With r2SCAN, we obtain for Zr6TiAl5 in Immm a nearest neighbours (Zr–Al) of 2.96 Å and a nearest neighbours (Zr–Ti) of 2.96 Å.